Calculated properties

Q: What does r²SCAN give for an In atom (bonded to 6 O; 2.56 Å from the defect) at interstitial H (charge -1; as a hydroxyl; nearest metals In at 2.6 Å, In at 2.7 Å, In at 2.9 Å, Ga at 3.1 Å and In at 3.3 Å) in underdense amorphous InGaZnO4 of density 5.53 g/cm³ (remark: not checked against measurements; a learned potential made the glass; metals trap two of the electrons, and in HSE06 such forms are almost never as stable as charge +1; without the cell's charged background, about 0.2 eV higher per unit of positive charge; with the core hole its sign may differ)?
A: The initial-state In 1s binding energy relative to the average for indium in the defect-free film is -0.32 eV and the In 1s BE shift (initial state only, same atom, defective minus pristine) is -0.24 eV.